Simulation summary

* InGaZnO4 (amorphous), O atom (bonded to 1 In, 1 Ga and 1 Zn; to 1 In, 2 Ga and 1 Zn without the defect; 1.29 Å from the defect) at an O vacancy (charge +2; the missing O was bonded to 2 In and 1 Zn; nearest metals In at 2.2 Å, Ga at 2.4 Å, Zn at 2.7 Å, Ga at 3.0 Å and In at 3.0 Å): DFT-r2SCAN (remark: such values missed their lab check; a learned potential made the glass) quadrupole coupling C_Q of ¹⁷O 4.50 MHz, field-gradient asymmetry η 0.32